Simulation summary

crystal & symmetry & system & theory & remark & result \\
\hline
wurtzite AlN & - & cobalt interstitial ($\mathrm{Co_{i}}$), q = +1, S = 2/2, without phonon–carrier scattering, n$_{def}$ = 1×10²⁰ cm⁻³ & HSE06 (partly with r2SCAN force constants) + T-matrix and Boltzmann transport & the same calculation in r2SCAN missed its lab check on dopants that give free carriers; the defect's scattering is probably a little low; leaves out scattering by the defect's spin or reorientation & mean phonon-defect scattering rate from the force-constant change alone (2 THz) 0.067 ns⁻¹; mean phonon-defect scattering rate from the force-constant change alone (3 THz) 0.40 ns⁻¹; mean phonon-defect scattering rate from the force-constant change alone (4 THz) 1.5 ns⁻¹; mean phonon-defect scattering rate from the force-constant change alone (6 THz) 17 ns⁻¹; mean phonon-defect scattering rate from the force-constant change alone (8 THz) 83 ns⁻¹; mean phonon-defect scattering rate from the force-constant change alone (12 THz) 110 ns⁻¹ \\
clean Au(111) single-crystal surface & - & ordered monolayer of the alcohol C8H18O (R-OH → RO* + ½ H2, R = octyl), molecular coverage 3.92 nm⁻², 2 per periodic cell & rev-vdW-DF2 & not checked against measurements; without the herringbone reconstruction & reaction energy per molecule (from the uncoated surface and the gas, negative if favourable) 0.29 eV; reaction energy per area (from the uncoated surface and the gas, negative if favourable) 1.1 eV/nm²; work function of the uncoated surface 5.49 eV \\
hexagonal SiC & P6$_{3}$mc & B interstitial at an a-type TED, polytype 4H, 1/3⟨11-20⟩(1$\bar{1}$00) slip system, ξ = [0001], minimum-energy core among those found, linear defect density of 1 per 10.1 Å & HSE06 on r2SCAN geometries & the same calculation in r2SCAN missed its lab check in Si; may not be converged with the cell's size; a better reconstructed core would probably bind less & binding energy to the dislocation (positive if they attract, Fermi level at mid-gap, charge 0 at the core and +1 in the bulk) 8.82 eV; binding energy to the dislocation (positive if they attract, charge +1) 8.67 eV; binding energy to the dislocation (positive if they attract, charge -1) 10.79 eV \\
CH$_{3}$CH$_{2}$I* → CH$_{2}$CH$_{2}$I* + H* step on the (0001) facet of Ru precovered with 1.3 COD per nm² & - & 1.59 nm² cell, cod: 1,5-cyclooctadiene & rev-vdW-DF2 & this method missed its lab check on clean surfaces' barriers; the saddle is mainly another motion than the bond's breaking; a reactant or product has no intact minimum; the clean surface's cell may differ in width; the clean surface's value is doubtful; further bonds break past the saddle & energy of the transition state less that on the clean surface, both relative to the gas 0.20 eV \\
decomposition of H$_{2}$O* to OH* + H* over Rh(211) in the presence of coadsorbed cyclopentadienyl (Cp) at 1.7 nm⁻² & - & supercell area of 1.78 nm² & harmonic transition-state theory on r2SCAN+rVV10//rev-vdW-DF2 & the same calculation in rev-vdW-DF2 missed its lab check on clean surfaces' barriers; the search may have missed a lower arrangement of the layer; any barrier to entering the layer is left out; the slab's lower magnetic state isn't used & log10 of the reaction probability per collision from the gas (300 °C, if the layer doesn't block it) -1.6 \\
hydrogen-passivated Ge(100)-2×1 surface with one hydrogen atom on each dimer atom & - & etch step (*Ge)2(*GeH)Ge(OH) + H2O(g) + H2O(g) → (*Ge)(*GeH)Ge(OH)2 + *GeH + H2O(g) (H2O breaking the Ge-Ge back bond, with a second H2O as the proton's relay), cell area 1.28 nm² & HSE06-D3(BJ)//r2SCAN+rVV10 & its k-points omit Γ, so the gap may be too wide & lowest unoccupied level of the slab (after the step, with any gaseous product gone, relative to vacuum) -3.50 eV \\
otherwise clean GaAs(111)A-2×2 & - & reaction PH3(g) + Cl* → PH2* + HCl(g) (exchange with a surface group; the molecule's H atom bonds to the surface group's Cl atom, and the rest of the molecule stays on the surface) at a surface Ga atom, H adsorbed on a neighbouring As atom, 1.66 nm² slab cell & HSE06-D3(BJ)//r2SCAN+rVV10 & not checked against measurements; the saddle may be that of another motion & activation barrier (from the adsorbed state) 1.65 eV; transition-state energy (relative to the separated reactants) 0.83 eV; reverse barrier (from the adsorbed products) 0.15 eV; overall barrier (largest rise from any state to a later one, desorption included) 1.96 eV \\
gaseous Mo(CH3)2Cl2 & - & - & PBE0-D3(BJ)//ωB97X-D3(BJ) & the singlet is spin-contaminated, so the true gap may be twice this & energy of the singlet relative to the triplet 39.9 kJ/mol \\